Calculated properties

We ran r2SCAN on the (012) surface of Ni4GeSi3 (P21/m) and found that its DFT-r2SCAN H<sub>2</sub>O adsorption energy is -0.60 eV, its DFT-r2SCAN NH<sub>3</sub> adsorption energy is -1.20 eV and its r²SCAN relative adsorption energy ΔΔE_ads(H<sub>2</sub>O − NH<sub>3</sub>) is 0.60 eV.

When the (001) facet of Ni<sub>3</sub>Pt<sub>7</sub>B (Amm2, orthorhombic) is calculated with r2SCAN, the DFT-r2SCAN H<sub>2</sub>O adsorption energy is -0.43 eV.